When a neutral Sn interstitial in K2SnSe3 [P-1] (36-atom cell, from the pure elements) is calculated with r2SCAN+SOC (remark: doubtful: it includes the strain energy of another functional's geometry), the defect formation energy is 0.9 eV. When the neutral He_i defect in AgGaBr2I2 [No. 1] (30-atom simulation cell, with respect to the elemental phases) is calculated with AM05 (remark: doubtful: it includes the strain energy of another functional's geometry), the defect formation energy is 0.2 eV. We ran DFT (PBEsol) on the neutral V_Sn defect in SnSb3 [No. 25] (supercell of 32 atoms, under tin-rich conditions) (remark: doubtful: it relaxed to a cell whose proportions differ from the given one's by over 8%) and found that its defect formation energy is 1.3 eV. When the neutral V_Pd defect in WPd2 [No. 139] (supercell of 27 atoms, under palladium-rich conditions) is calculated with DFT (PBEsol), the defect formation energy is 2.4 eV.